DFT results

HSE06 on r2SCAN geometries gives an O atom (bonded to 2 Ga and 1 Zn; to 1 In, 2 Ga and 1 Zn without the defect; 3.38 Å from the defect) at interstitial H (charge -1; as H on metal; nearest metals In at 2.0 Å, In at 2.0 Å, Zn at 2.4 Å, Zn at 2.9 Å and In at 3.1 Å) in low-density a-InGaZnO$_4$ model with ρ = 5.53 g·cm⁻³ (remark: such values missed their lab check; a learned potential made the glass; usually not the lowest form at this charge) a C_Q (e²qQ/h) of ¹⁷O of 4.28 MHz.